{"formula": "NbN (niobium mononitride)", "sg": "P-6m2, #187", "case": "H trapped at a vacancy of Nb", "xc": "RPBE on rescaled r2SCAN geometries", "remark": "not checked against measurements", "log10 of the vacancies per host atom needed to trap half of the H (100 °C)": -10.3, "log10 of the vacancies per host atom needed to trap half of the H (400 °C)": -6.1, "log10 of the vacancies per host atom needed to trap half of the H (800 °C)": -4.1}
{"formula": "NbAl₃ (niobium trialuminide)", "sg": "I4/mmm, #139", "case": "H trapped at a vacancy of Al, lowest-energy Al site", "xc": "RPBE on rescaled r2SCAN geometries", "remark": "not checked against measurements; it has a very soft mode at the vacancy, so its vibrations are rough", "log10 of the vacancies per host atom needed to trap half of the H (100 °C)": -12.4, "log10 of the vacancies per host atom needed to trap half of the H (400 °C)": -7.4, "log10 of the vacancies per host atom needed to trap half of the H (800 °C)": -5.1}
{"formula": "Rh (metallic rhodium)", "sg": "Fm-3m, #225", "case": "H trapped at a vacancy", "xc": "RPBE on rescaled r2SCAN geometries", "remark": "not checked against measurements", "log10 of the vacancies per host atom needed to trap half of the H (100 °C)": -5.7, "log10 of the vacancies per host atom needed to trap half of the H (400 °C)": -3.5, "log10 of the vacancies per host atom needed to trap half of the H (800 °C)": -2.4}
{"formula": "WN (tungsten mononitride)", "sg": "Pm-3m, #221", "case": "H trapped at a vacancy of W", "xc": "r2SCAN+rVV10 on rescaled r2SCAN geometries", "remark": "not checked against measurements", "log10 of the vacancies per host atom needed to trap half of the H (100 °C)": -11.2, "log10 of the vacancies per host atom needed to trap half of the H (400 °C)": -6.8, "log10 of the vacancies per host atom needed to trap half of the H (800 °C)": -4.8}
{"formula": "Co (cobalt metal)", "sg": "P6₃/mmc, #194", "case": "H trapped at a vacancy, FM spin configuration", "xc": "RPBE", "remark": "not checked against measurements", "log10 of the vacancies per host atom needed to trap half of the H (100 °C)": -3.8, "log10 of the vacancies per host atom needed to trap half of the H (400 °C)": -2.6, "log10 of the vacancies per host atom needed to trap half of the H (800 °C)": -2.0}
{"formula": "Ti2AlN", "sg": "P63/mmc", "case": "H trapped at a vacancy of Ti", "xc": "r²SCAN", "remark": "not checked against measurements", "log10 of the vacancies per host atom needed to trap half of the H (100 °C)": -5.6, "log10 of the vacancies per host atom needed to trap half of the H (400 °C)": -3.3, "log10 of the vacancies per host atom needed to trap half of the H (800 °C)": -2.1}
{"formula": "W2C", "sg": "P-31m", "case": "H trapped at a vacancy of C, the lowest of the inequivalent C sites", "xc": "PBEsol on rescaled r2SCAN geometries", "remark": "not checked against measurements", "log10 of the vacancies per host atom needed to trap half of the H (100 °C)": -6.6, "log10 of the vacancies per host atom needed to trap half of the H (400 °C)": -3.6, "log10 of the vacancies per host atom needed to trap half of the H (800 °C)": -2.2}
{"formula": "RhAl (rhodium aluminide)", "sg": "Pm-3m, #221", "case": "H trapped at a vacancy of Al", "xc": "r²SCAN", "remark": "not checked against measurements", "log10 of the vacancies per host atom needed to trap half of the H (100 °C)": -14.3, "log10 of the vacancies per host atom needed to trap half of the H (400 °C)": -8.3, "log10 of the vacancies per host atom needed to trap half of the H (800 °C)": -5.5}
{"formula": "Ta2N", "sg": "P-31m", "case": "H trapped at a vacancy of N, the lowest of the inequivalent N sites", "xc": "r2SCAN+rVV10 on rescaled r2SCAN geometries", "remark": "not checked against measurements", "log10 of the vacancies per host atom needed to trap half of the H (100 °C)": -9.8, "log10 of the vacancies per host atom needed to trap half of the H (400 °C)": -5.6, "log10 of the vacancies per host atom needed to trap half of the H (800 °C)": -3.7}
{"formula": "Pd₂Si (dipalladium silicide)", "sg": "P-62m, #189", "case": "H trapped at a vacancy of Si, lowest-energy Si site", "xc": "r²SCAN", "remark": "not checked against measurements", "log10 of the vacancies per host atom needed to trap half of the H (100 °C)": -10.9, "log10 of the vacancies per host atom needed to trap half of the H (400 °C)": -6.2, "log10 of the vacancies per host atom needed to trap half of the H (800 °C)": -4.0}
{"formula": "RuTi", "sg": "Pm-3m", "case": "H trapped at a vacancy of Ru", "xc": "PBEsol on rescaled r2SCAN geometries", "remark": "not checked against measurements", "log10 of the vacancies per host atom needed to trap half of the H (100 °C)": -12.8, "log10 of the vacancies per host atom needed to trap half of the H (400 °C)": -7.1, "log10 of the vacancies per host atom needed to trap half of the H (800 °C)": -4.5}
{"formula": "Mo (molybdenum)", "sg": "Im-3m, #229", "case": "H trapped at a vacancy", "xc": "RPBE on rescaled r2SCAN geometries", "remark": "not checked against measurements", "log10 of the vacancies per host atom needed to trap half of the H (100 °C)": -15.0, "log10 of the vacancies per host atom needed to trap half of the H (400 °C)": -8.7, "log10 of the vacancies per host atom needed to trap half of the H (800 °C)": -5.9}